Calculated properties

Compound	Symmetry	Case	Theory	Result
CuAu-I ordered In$_{0.5}$Ga$_{0.5}$As	P$\bar{4}$m2, #115	C-on-As substitution, In and Ga in alternate (001) planes (the real alloy is mostly random), charge -1, C2v symmetry	PBEsol at r2SCAN's lattice	average C–Ga bond length (2 bonds of the defect C, 64-site supercell, single k-point) 2.037 Å
beta-gallium(III) oxide	C2/m, #12	complex of a C-on-O substitution and a Zr-on-Ga substitution, q = -1, 6-coordinate Ga and 4-coordinate O sites, point group C1	HSE06 at r2SCAN's lattice	average distance between the defect C atom and 2 neighboring Ga atoms 1.891 Å